Simulation summary

Within r2SCAN, Te on Zr's site in amorphous ZrO2 (mean over sites, Fermi level at the valence band's top, against trigonal Te and ω-Zr) (remark: the same calculation in HSE06 failed its lab check; a learned potential made the glass) is found to have a formation energy for q = +2 of 5.56 eV, a formation energy for q = +1 of 7.37 eV, a formation energy for q = 0 of 8.37 eV and a formation energy for q = -1 of 11.94 eV.